Computed values

Q: What does r²SCAN give for NaSbO3 (space group Ima2) (ISPIN = 1)?
A: The calculated band gap is 2.48 eV.
As measured, NaSbO3 (ilmenite, R-3) has a band gap of 3.6 eV.

Q: What does HSE06 give for Hf3Ni3Bi4 (space group I-43d)?
A: The calculated band gap is 0.81 eV.